Calculated properties

crystal; system; method; remark; result
Σ3 (111)[1-10] symmetric tilt grain boundary in bcc W; 0 K tensile test along the boundary normal without Poisson contraction, 30-site bicrystal, smallest width 4.5 Å, boundary separation 14 Å, cutoff energy 520 eV, strain referenced to the pristine bicrystal length, tensile positive; r²SCAN; -; "normal stress (at 18% strain) 42.6 GPa; normal stress (at 21% strain) 45.3 GPa; normal stress (at 22.5% strain) 46.2 GPa; normal stress (at 23.25% strain) 46.6 GPa"
Pb in place of Al at a Σ5 symmetric tilt grain boundary in FCC Al (boundary plane (210), tilt axis [001]); 0 K tensile test normal to the GB at fixed cross section, one Pb solute per 0.18 nm² of GB, bicrystal model with 32 sites, 4.0 Å smallest width and 15 Å GB spacing, elongation relative to the clean bicrystal, tension positive; GGA-PBEsol; -; normal stress (at 18% strain) 6.4 GPa
the Σ5 (210)[001] symmetric tilt grain boundary in fcc Cu; pulled along its normal at 0 K with the lateral lattice held, 30-site bicrystal 3.6 Å across at its narrowest with boundaries 12 Å apart, 450 eV cutoff, strain counted from the clean bicrystal's length, tension positive; RPBE; not fully relaxed; "normal stress (at 18.75% strain) 9.6 GPa; normal stress (at 19.5% strain) 9.9 GPa; normal stress (at 21% strain) 9.8 GPa"
O at an interstitial site in the Σ9(114)[1-10] symmetric tilt grain boundary of bcc Mo; 0 K tensile test normal to the GB at fixed cross section, one O solute per 0.21 nm² of GB, bicrystal model with 36 sites, 4.5 Å smallest width and 14 Å GB spacing, elongation relative to the clean bicrystal, tension positive; GGA-PBEsol; -; "normal stress (at 0% strain) -7.0 GPa; normal stress (at 3% strain) 5.1 GPa; normal stress (at 6% strain) 15.1 GPa; normal stress (at 9% strain) 22.7 GPa; normal stress (at 9.75% strain) 24.1 GPa; normal stress (at 10.5% strain) 21.2 GPa"
Σ3 (111)[1-10] symmetric tilt grain boundary in fcc Ir; 0 K tensile test along the boundary normal without Poisson contraction, 12-site bicrystal, smallest width 2.7 Å, boundary separation 13 Å, cutoff energy 450 eV, strain referenced to the pristine bicrystal length, tensile positive; RPBE; -; "normal stress (at 0% strain) 0.3 GPa; normal stress (at 3% strain) 16.7 GPa; normal stress (at 6% strain) 28.8 GPa; normal stress (at 9% strain) 37.2 GPa; normal stress (at 12% strain) 42.3 GPa"
Σ3 (111)[1-10] symmetric tilt grain boundary in CsCl-type NiAl; 0 K tensile test along the boundary normal without Poisson contraction, 32-site bicrystal, smallest width 4.0 Å, boundary separation 14 Å, cutoff energy 450 eV, strain referenced to the pristine bicrystal length, tensile positive; r²SCAN; -; "normal stress (at 16.5% strain) 24.9 GPa; normal stress (at 17.25% strain) 25.2 GPa"
the Σ3 (111)[1-10] symmetric tilt grain boundary in CsCl-type IrAl; pulled along its normal at 0 K with the lateral lattice held, 32-site bicrystal 4.2 Å across at its narrowest with boundaries 14 Å apart, 450 eV cutoff, strain counted from the clean bicrystal's length, tension positive; RPBE; not fully relaxed; "normal stress (at 16.5% strain) 17.2 GPa; normal stress (at 18% strain) 17.1 GPa"
perfect crystal of fcc Rh; uniaxial extension normal to (111), 0 K, transverse dimensions held constant, no shearing, minimal periodic cell forbids slip, + = tension; GGA-PBEsol; -; normal stress (at 30% strain) 40.6 GPa